First-principles data

## single W_ad on bare, dimerized Ge(100) (buckled, p(2×2)), any adsorbate–surface reaction included
rev-vdW-DF2 results
remark: the same calculation in r2SCAN+rVV10 missed its lab check; it reacts with the surface, and a lower structure may well be missing
adsorption energy relative to the isolated gas-phase atom (positive = exothermic): 6.10 eV

## single Ti adatom on monolayer WS$_2$, unreacted with the surface
r2SCAN+rVV10 results
remark: this method missed its lab check
adsorption energy relative to the isolated gas-phase atom (positive = exothermic): 1.86 eV